DFT-r2SCAN run on vacancy-ordered double perovskite potassium hexabromostannate (Fm3̄m, cubic), at 2 GPa finished: conduction-band effective mass = 0.28 m₀
MS2 run on AlAs₄Ga₃ (Pmm2, orthorhombic) finished: calculated bandgap energy = 1.23 eV; vs measured: Ga0.75Al0.25As (alloy, F-43m): band gap = 1.81 eV (film, 300 K, direct, reflectivity)
AM05 run on C₃Si₂Ti (P3m1, trigonal) (remark: doubtful: it includes the strain energy of another functional's geometry) finished: formation energy = -0.15 eV per atom
mBJ run on S₃SeZn₄ (Pm, monoclinic), +1.5% uniaxial strain along [001], other dimensions held finished: conduction-band effective mass = 0.25 m₀